Simulation summary

Crystal, Space group, Case, Theory, Remark, Result
trigonal GeSb₄Se₄, "P3̄m1, No. 164", -, r²SCANh, -, computed smallest direct gap 0.31 eV; D_calc 5.59 g cm⁻³; energy above the lowest-energy combination of other phases 58 meV/atom
trigonal LaPtBr, "P3̄m1, No. 164", -, r2SCAN, -, heat of formation -1.70 eV/atom
rutile tin(IV) oxide, "P4₂/mnm, No. 136", "gap: G0W0, wavelength: 193, thickness: 500", "r²SCAN with independent particles and G0W0's gap, where absorption reaches 1 per μm", 0.78 eV above the gap, photon energy at α = 1 × 10⁴ cm⁻¹ 4.09 eV
hexagonal Hf₂SiN, "P6₃/mmc, No. 194", -, r2SCAN, -, heat of formation -1.18 eV/atom